Simulation summary

When yttrium-doped wurtzite Al₀.₇₅Sc₀.₂₅N (8.33% of cation sites) ((0001) growth plane, -1% biaxial strain, disorder represented by a single quasi-random Al₃₂Sc₁₂Y₄N₄₈ supercell) is calculated with r2SCAN+rVV10, the effective coordination number of Al is 4.0, the mean bond length of Al is 1.903 Å, the effective coordination number of Y is 4.0, the mean bond length of Y is 2.195 Å, the effective coordination number of Sc is 4.0 and the mean bond length of Sc is 2.077 Å.
When cation-anion co-doped bulk Al₀.₇₅Sc₀.₂₅N in the graphite-like hexagonal phase (sheets held planar, Zn replacing 4.17% of cations and O replacing 4.17% of anions) (zero external stress, random alloy modelled by one Al₃₄Sc₁₂Zn₂N₄₆O₂ SQS) is calculated with r2SCAN+rVV10, the effective coordination number of Al is 4.5, the mean bond length of Al is 1.964 Å, the effective coordination number of Sc is 4.9, the mean bond length of Sc is 2.101 Å, the effective coordination number of Zn is 4.6 and the mean bond length of Zn is 2.068 Å.